Calculated properties

Crystal, System, Functional, Remark, ΔBE_final(Al 2p3/2) vs. substrate peak [eV]
AlN(0001) with 3/4 ML of F (1 ML = one per top-layer Al atom), "surface Al atom (bonded to F and 3 N; 1.8 Å below the adsorbate-free surface's top heavy atom; Al-F 1.66 Å, Al-N 1.87 to 1.90 Å; one of 2 alike) beside intact adsorbed AlCl3, coverage 1.00 per nm²", r2SCAN ΔSCF on r2SCAN+rVV10 geometries, "its lab check passed, but had no case like this; the slab has an unscreened polarization field; partly dissociated, with a bond stretched by over 18%; at best metastable, as a reacted form is lower; a bond of the surface opens", 0.40